| crystal | symmetry | theory | lattice parameter along the a axis [Å] | unit-cell edge length c [Å] | volumetric mass density [g/cm3] | mean nearest-neighbor separation [Å] |
|---|---|---|---|---|---|---|
| Al₂MgSe₄ | #121 | DFT (r2SCAN) | 5.458 | 11.85 | 3.707 | 2.431 |